First-principles data

Task: estimate the RPBE result for Nd₂Au₂Zn₁₅ (0001) in R3̄m.
Answer: adsorption energy of intact CO (RPBE) -0.51 eV

Q: What does RPBE give for HfNbC₂ (311̄) in C2/m?
A: The adsorption energy of intact CO (RPBE) is -0.49 eV.